First-principles data

crystal & symmetry & system & functional & remark & result \\
\hline
GaInO$_{4}$Zn & R3m, No. 160 & substitutional P impurity at the In site (P$_\text{In}$), ordered cell, q = +2, no phonon-electron scattering, isotropic average & r2SCAN + T-matrix and Boltzmann transport & this method missed its lab check on dopants that give free carriers; the defect's scattering is probably a little low; the real, disordered material conducts heat much less well & threshold defect concentration (lowering the lattice thermal conductivity at 300 K by 10%) 3.6e+19 cm⁻³; threshold defect concentration (lowering the lattice thermal conductivity at 300 K by 50%) 7e+20 cm⁻³ \\
alpha-Al$_{2}$O$_{3}$ & R-3c, No. 167 & substitutional Fe impurity at the Al site (Fe$_\text{Al}$), charge state +1, 2 unpaired electrons, free-carrier scattering neglected, directionally averaged & HSE06 (partly with r2SCAN force constants) + T-matrix and Boltzmann transport & the same calculation in r2SCAN missed its lab check on dopants that give free carriers; the defect's scattering is probably a little low; leaves out scattering by the defect's spin or reorientation; the change in the bonds probably reaches beyond the atoms calculated & threshold defect concentration (lowering the lattice thermal conductivity at 300 K by 10%) 8.2e+19 cm⁻³ \\
bixbyite In$_{2}$O$_{3}$ & - & substitutional Cd impurity at the In site (Cd$_\text{In}$), indium site of C2 point symmetry, charge q = -1, scattering from mobile carriers omitted & HSE06 (partly with r2SCAN force constants) + T-matrix and Boltzmann transport & the same calculation in r2SCAN missed its lab check on dopants that give free carriers; the defect's scattering is probably a little low & threshold defect concentration (lowering the lattice thermal conductivity at 300 K by 10%) 3.6e+20 cm⁻³ \\
B4 OZn & - & substitutional Sb impurity at the Zn site (Sb$_\text{Zn}$), defect charge +2, spin moment 1 μ$_{B}$, scattering by free carriers excluded, direction-averaged & r2SCAN + T-matrix and Boltzmann transport & this method missed its lab check on dopants that give free carriers; the defect's scattering is probably a little low; leaves out scattering by the defect's spin or reorientation & threshold defect concentration (lowering the lattice thermal conductivity at 300 K by 10%) 3.1e+18 cm⁻³; threshold defect concentration (lowering the lattice thermal conductivity at 300 K by 50%) 5.5e+19 cm⁻³ \\